Computed values

The band of the Si-C stretch of CH3 bonded to Si (one mode per cell) at the reacting site after the step SiHMe3 → SiMe3* + H* on adsorbate-free Ru(0001) (in-plane cell area of 1.0 nm²) was studied in rev-vdW-DF2 (remark: not checked against measurements; the product may have lower forms), where its IR intensity per cell with the field normal to the surface equals 1.9 km/mol.

The band of the torsion of OH bonded to Si (one mode per cell) at the reacting site after the step Hf-O-H* + ZnEt2 → Hf-O-ZnEt* + C2H6 (earlier: HfCl4 binds at O-H and loses Cl as HCl, then H2O replaces the grafted group's Cl with OH, releasing HCl (three times)) on (101) surface of α-cristobalite SiO$_{2}$ with 4.9 Q³ silanols/nm² (in-plane cell area of 1.6 nm²) was studied in PBEsol (remark: not checked against measurements; another conformer than in r2SCAN+rVV10; the product may have lower forms; rough, from few k-points), where its absolute IR intensity A per cell (E ∥ surface, both directions summed) equals 8.2 km/mol.